First-principles data

Within r2SCAN+rVV10 with independent particles and HSE06's gap, at 589 nm, NaSn2Br5 [P2_1/m, #11] is found to have a Δn at 589 nm (for hν < direct Eg) of 0.116 and a n at 589 nm (for ħω < direct Eg) of 2.25.